Calculated properties

## PdAu₂Zn₂ [R3̄m, No. 166], -1% biaxial strain parallel to (0001)
DFT (PBEsol) results
D(E) averaged from about 0.2 eV below to about 0.2 eV above EF: 0.210 states/eV per atom
energy relative to the unstrained structure: 2.438 meV/atom
average in-plane normal stress (+ tensile, − compressive): -2.618 GPa

## Y₂CuGa [Fm3̄m, No. 225]
HSE06 hybrid DFT results
D(E) averaged from about 0.2 eV below to about 0.2 eV above EF: 0.496 states/eV per atom
average Fermi velocity: 3.762 10⁵ m/s
GH: 42.36 GPa
VRH-averaged elastic modulus E: 105.7 GPa
c11: 118.2 GPa
c12: 45.44 GPa